Relaxed structures from a DFT study of SiH3N(CH3)2 adsorbed on Si-terminated TaSi2(10-12) precovered with 15.7 F per nm²

They can include metastable forms and reference structures, such as a clean host or a free molecule. Learned potentials proposed many of the starting structures, and made any amorphous part.

A slab (C2F24H9NSi61Ta27), relaxed in rev-vdW-DF2 with the first 45 atoms held:
124
Lattice="14.3049 0 0 -4.6427 10.6756 0 0 0 27.5" pbc="T T F"
Si 10.787 1.638 6
Si 6.519 2.264 6.038
Si -0.298 5.197 6
Si 9.74 5.822 6.038
Si 2.923 8.755 6
Si -1.344 9.381 6.038
Si 13.721 0.529 6.488
Si 2.636 4.087 6.488
Si 5.857 7.646 6.488
Ta 8.317 0.564 6.88
Si 4.068 1.101 6.86
Ta 11.538 4.123 6.88
Si 7.289 4.66 6.86
Ta 0.454 7.681 6.88
Si 10.509 8.218 6.86
Ta 0.257 3.004 7.31
Ta 3.478 6.563 7.31
Ta 6.698 10.121 7.31
Ta 1.67 0.107 7.74
Ta 4.891 3.665 7.74
Ta 8.112 7.224 7.74
Si 9.069 3.049 7.759
Si -2.015 6.607 7.759
Si 1.205 10.166 7.759
Si 12.182 1.921 8.132
Si 1.098 5.48 8.132
Si 4.319 9.038 8.132
Si 6.761 2.045 8.581
Si 2.493 2.671 8.62
Si 9.981 5.604 8.581
Si 5.714 6.229 8.62
Si -1.103 9.162 8.581
Si 8.935 9.788 8.62
Si 9.695 0.936 9.069
Si -1.389 4.494 9.069
Si 1.831 8.053 9.069
Si 0.042 1.508 9.442
Si 3.263 5.067 9.442
Si 6.483 8.625 9.442
Ta 4.291 0.971 9.461
Ta 7.512 4.53 9.461
Ta 10.733 8.088 9.461
Ta 10.536 3.411 9.891
Ta -0.548 6.97 9.891
Ta 2.672 10.528 9.891
Ta 11.923 0.507 10.284
Si 5.03 3.433 10.339
Ta 0.846 4.074 10.289
Si 8.293 7.007 10.332
Ta 4.091 7.653 10.317
Si -2.816 10.56 10.347
Si 8.17 2.346 10.73
Si 0.282 9.448 10.705
Si 11.349 5.912 10.763
Si 2.769 2.487 11.2
Si 12.788 3.067 11.237
Si 5.948 6.048 11.184
Si 1.742 6.665 11.203
Si 9.22 9.628 11.159
Si 4.917 10.222 11.251
Si 5.668 1.369 11.693
Si 8.925 4.938 11.655
Si -2.237 8.509 11.659
Ta 6.815 8.529 11.925
Ta 0.353 1.412 11.97
Ta 3.567 4.929 11.997
Si 10.332 1.896 12.084
Si -0.845 5.42 12.067
Si 2.46 9.006 12.114
Ta 3.326 0.237 12.395
Ta 6.636 3.838 12.382
Ta 9.741 7.41 12.457
Ta 0.044 7.948 12.792
Ta 7.899 0.955 12.876
Ta 11.153 4.367 12.86
Si 1.223 4.502 12.884
Si 12.397 0.844 12.959
Si 4.544 8.01 13.007
Si 7.24 6.348 13.318
F 0.759 3.02 13.64
F 4.107 6.424 13.599
F 7.255 9.978 13.568
Si 0.976 10.227 13.628
Si -3.848 10.667 14.042
F 3.405 1.776 14.124
Si 3.898 3.394 14.068
F 9.722 9.169 14.095
F -2.273 10.122 14.354
F 5.473 3.075 14.5
Si 8.006 3.626 14.53
F -1.544 7.477 14.506
F 9.541 4.305 14.555
Si -2.574 6.152 14.629
F 10.236 6.971 14.591
Si 4.109 9.801 14.57
F 12.137 1.361 14.748
Si 1.206 6.581 14.693
F 8.428 2.009 14.838
F 6.952 6.533 14.919
Si 12.04 3.105 15.043
F 5.651 0.212 15.118
F 0.457 0.545 15.506
F 3.299 3.861 15.477
F 2.546 6.595 15.549
F 5.42 10.077 15.479
F -0.842 3.268 15.745
F 0.221 5.771 15.679
F 3.094 9.204 15.683
F 7.542 4.01 16.008
F -2.498 5.929 16.213
F 11.014 2.964 16.266
H 10.29 8.531 17.072
H 9.02 6.404 17.17
H 5.716 8.409 17.31
H 6.96 10.518 17.317
H 6.573 6.886 17.671
N 7.766 8.618 17.731
H 8.708 10.502 17.684
Si 9.264 7.73 17.797
C 6.496 7.948 17.937
C 7.739 10.054 17.945
H 6.161 8.023 18.991
H 7.51 10.306 19
H 9.746 7.52 19.202

A slab (C2F24H9NSi61Ta27), relaxed in rev-vdW-DF2 with the first 45 atoms held:
124
Lattice="14.3049 0 0 -4.6427 10.6756 0 0 0 27.5" pbc="T T F"
Si 10.787 1.638 6
Si 6.519 2.264 6.038
Si -0.298 5.197 6
Si 9.74 5.822 6.038
Si 2.923 8.755 6
Si -1.344 9.381 6.038
Si 13.721 0.529 6.488
Si 2.636 4.087 6.488
Si 5.857 7.646 6.488
Ta 8.317 0.564 6.88
Si 4.068 1.101 6.86
Ta 11.538 4.123 6.88
Si 7.289 4.66 6.86
Ta 0.454 7.681 6.88
Si 10.509 8.218 6.86
Ta 0.257 3.004 7.31
Ta 3.478 6.563 7.31
Ta 6.698 10.121 7.31
Ta 1.67 0.107 7.74
Ta 4.891 3.665 7.74
Ta 8.112 7.224 7.74
Si 9.069 3.049 7.759
Si -2.015 6.607 7.759
Si 1.205 10.166 7.759
Si 12.182 1.921 8.132
Si 1.098 5.48 8.132
Si 4.319 9.038 8.132
Si 6.761 2.045 8.581
Si 2.493 2.671 8.62
Si 9.982 5.604 8.581
Si 5.714 6.229 8.62
Si -1.103 9.162 8.581
Si 8.935 9.788 8.62
Si 9.695 0.936 9.069
Si -1.389 4.494 9.069
Si 1.831 8.053 9.069
Si 0.042 1.508 9.442
Si 3.263 5.067 9.442
Si 6.483 8.625 9.442
Ta 4.291 0.971 9.461
Ta 7.512 4.53 9.461
Ta 10.733 8.088 9.461
Ta 10.536 3.411 9.891
Ta -0.548 6.97 9.891
Ta 2.672 10.528 9.891
Ta 11.926 0.51 10.283
Si 5.027 3.438 10.343
Ta 0.85 4.081 10.291
Ta 4.092 7.653 10.303
Si 8.282 7.018 10.351
Si -2.824 10.556 10.352
Si 8.175 2.358 10.732
Si 11.351 5.887 10.724
Si 0.294 9.462 10.692
Si 2.755 2.474 11.194
Si 12.807 3.073 11.249
Si 5.95 6.039 11.169
Si 1.738 6.663 11.187
Si 9.187 9.61 11.194
Si 4.928 10.236 11.253
Si 8.92 4.931 11.618
Si 5.671 1.38 11.693
Si -2.232 8.482 11.655
Ta 6.776 8.514 11.922
Ta 0.344 1.381 11.98
Ta 3.554 4.928 11.985
Si 10.348 1.882 12.078
Si -0.853 5.435 12.108
Si 2.464 9.004 12.095
Ta 3.342 0.216 12.402
Ta 6.638 3.856 12.396
Ta 9.772 7.364 12.424
Ta 11.136 4.365 12.841
Ta 0.079 7.986 12.778
Ta 7.905 0.982 12.88
Si 1.215 4.509 12.912
Si 12.392 0.86 13
Si 4.508 8.029 12.993
Si 7.11 6.388 13.515
F 0.802 2.977 13.612
F 4.006 6.456 13.554
F 7.271 9.994 13.604
Si 1.026 10.268 13.637
Si -3.857 10.568 14.036
F 3.438 1.785 14.099
Si 3.909 3.411 14.064
Si -2.684 6.519 14.152
F 9.861 8.991 14.15
F 8.675 6.623 14.26
F -1.386 7.601 14.42
F -2.239 10.147 14.352
F 5.495 3.111 14.488
Si 8.033 3.634 14.515
F 9.624 4.158 14.529
Si 4.114 9.822 14.562
Si 1.2 6.618 14.733
F 12.156 1.459 14.755
F 8.337 1.998 14.877
F 6.298 6.481 14.93
Si 12.161 3.245 15.037
F 5.605 0.197 15.149
F 0.407 0.429 15.497
F 3.313 3.849 15.482
F 5.421 10.085 15.476
F 2.544 6.558 15.583
F -0.682 3.35 15.668
F 11.175 6.514 15.706
F 3.099 9.204 15.668
F 0.158 5.943 15.757
F 7.607 4.105 15.979
F 11.217 3.161 16.329
H 9.843 8.655 17.011
H 8.602 6.5 17.083
H 5.302 8.497 17.49
H 6.546 10.591 17.573
H 6.173 6.95 17.675
Si 8.881 7.795 17.75
N 7.371 8.672 17.827
H 8.311 10.555 17.845
C 6.111 7.985 18.036
C 7.356 10.091 18.128
H 9.441 7.533 19.117
H 5.828 7.969 19.108
H 7.186 10.277 19.208

A slab (F24Si60Ta27), relaxed in rev-vdW-DF2 with the first 45 atoms held:
111
Lattice="14.3049 0 0 -4.6427 10.6756 0 0 0 27.5" pbc="T T F"
Si 10.787 1.638 6
Si 6.519 2.264 6.038
Si -0.298 5.197 6
Si 9.74 5.822 6.038
Si 2.923 8.755 6
Si -1.344 9.381 6.038
Si 13.721 0.529 6.488
Si 2.636 4.087 6.488
Si 5.857 7.646 6.488
Ta 8.317 0.564 6.88
Si 4.068 1.101 6.86
Ta 11.538 4.123 6.88
Si 7.289 4.66 6.86
Ta 0.454 7.681 6.88
Si 10.509 8.218 6.86
Ta 0.257 3.004 7.31
Ta 3.478 6.563 7.31
Ta 6.698 10.121 7.31
Ta 1.67 0.107 7.74
Ta 4.891 3.665 7.74
Ta 8.112 7.224 7.74
Si 9.069 3.049 7.759
Si -2.015 6.607 7.759
Si 1.205 10.166 7.759
Si 12.182 1.921 8.132
Si 1.098 5.48 8.132
Si 4.319 9.038 8.132
Si 6.761 2.045 8.581
Si 2.493 2.671 8.62
Si 9.981 5.604 8.581
Si 5.714 6.229 8.62
Si -1.103 9.162 8.581
Si 8.935 9.788 8.62
Si 9.695 0.936 9.069
Si -1.389 4.494 9.069
Si 1.831 8.053 9.069
Si 0.042 1.508 9.442
Si 3.263 5.067 9.442
Si 6.483 8.625 9.442
Ta 4.291 0.971 9.461
Ta 7.512 4.53 9.461
Ta 10.733 8.088 9.461
Ta 10.536 3.411 9.891
Ta -0.548 6.97 9.891
Ta 2.672 10.528 9.891
Ta 11.934 0.523 10.31
Ta 0.862 4.088 10.298
Si 8.281 7.021 10.343
Ta 4.083 7.63 10.297
Si 5.012 3.45 10.354
Si -2.817 10.58 10.358
Si 8.181 2.347 10.724
Si 11.374 5.878 10.698
Si 0.31 9.46 10.671
Si 2.74 2.48 11.226
Si 5.951 6.044 11.185
Si 1.708 6.638 11.197
Si 9.194 9.6 11.188
Si 12.781 3.066 11.259
Si 4.939 10.236 11.253
Si 8.907 4.935 11.592
Si -2.21 8.492 11.614
Si 5.701 1.367 11.665
Ta 6.79 8.504 11.927
Ta 0.333 1.382 11.983
Ta 3.52 4.952 12.021
Si 10.348 1.867 12.099
Si 2.47 8.971 12.07
Si -0.92 5.527 12.194
Ta 3.422 0.212 12.394
Ta 6.637 3.828 12.365
Ta 9.806 7.338 12.417
Ta 11.068 4.378 12.797
Ta 0.052 8.034 12.78
Ta 7.91 0.992 12.892
Si 1.102 4.477 12.943
Si 4.516 8.04 12.965
Si 12.393 0.9 13.132
Si 7.135 6.362 13.515
F 3.989 6.492 13.55
F 7.326 9.953 13.612
F 0.733 2.941 13.667
Si 1.139 10.231 13.695
Si -2.413 6.71 13.884
F 3.896 1.753 14.03
Si -3.827 10.554 14.015
F 9.985 8.935 14.113
Si 4.92 3.127 14.201
F 3.608 4.153 14.25
F 8.729 6.572 14.229
F -2.177 10.302 14.338
Si 7.974 3.633 14.502
F 9.639 4.048 14.458
F -1.388 7.926 14.511
F 12.123 3.608 14.586
Si 1.08 6.355 14.572
Si 4.146 9.817 14.585
F 8.187 1.996 14.906
F 6.338 6.519 14.921
F 5.587 0.009 15.243
Si 12.078 2.043 15.21
F 11.519 6.143 15.355
F 0.398 0.294 15.501
F 2.363 6.363 15.528
F 5.474 9.977 15.484
F -0.047 5.723 15.556
F 3.138 9.1 15.626
F 5.231 2.932 15.753
F 10.68 1.979 15.955
F 7.708 4.219 15.959
F 13.173 2.174 16.341
